{"compound": "TaSn3S4Se4", "space_group": "Pm", "system": "nanosheet, 2 layers thick", "method": "HSE06+D3(BJ)", "remark": "doubtful", "work function [eV]": 5.5}
{"compound": "NbWB (niobium tungsten boride)", "space_group": "Cmcm", "system": "(100) surface, 9.7 Å slab", "method": "HSE", "work function [eV]": 4.2}
{"compound": "Cu2Sb3 (copper antimonide)", "space_group": "R-3c", "system": "(10-11) surface, 14.0 Å slab", "method": "HSE", "work function [eV]": 4.5}
{"compound": "Co2Pd2Ni intermetallic", "space_group": "R3m", "system": "(11-20) surface, 6.5 Å slab", "method": "GGA-PBEsol", "work function [eV]": 4.6}
{"compound": "BaIn4Sb2 (barium indium antimonide)", "space_group": "C2/m", "system": "(010) surface, 12.7 Å slab", "method": "GGA-PBEsol", "work function [eV]": 3.8}
{"compound": "Sc2SbBi(010) surface", "space_group": "Pbcm", "system": "7.2 Å slab", "method": "HSE", "work function [eV]": 4.6}
{"compound": "Mn4FePtNi4 intermetallic", "space_group": "P4/m", "system": "(110) surface, 9.4 Å slab", "method": "GGA-PBEsol", "work function [eV]": 4.0}
{"compound": "UMn4P2 (uranium manganese phosphide)", "space_group": "P4_2/mnm", "system": "(001) surface, 3.6 Å slab", "method": "PBEsol+SOC", "remark": "doubtful", "work function [eV]": 4.5}
{"compound": "Mn4AlC2As", "space_group": "P-6m2", "system": "(11-20) surface, 7.3 Å film", "method": "HSE", "remark": "doubtful", "work function [eV]": 4.3}
{"compound": "ZrTiSn intermetallic", "space_group": "P4/nmm", "system": "(100) surface, 9.9 Å slab", "method": "r2SCAN+SOC", "work function [eV]": 3.9}
{"compound": "La4Ga2Al intermetallic", "space_group": "R-3m", "system": "(10-11) surface, 4.4 Å slab", "method": "r²SCAN", "work function [eV]": 2.4}
{"compound": "BaGa2Ge2", "space_group": "I4/mmm", "system": "(100) surface, 8.9 Å film", "method": "WC", "work function [eV]": 3.8}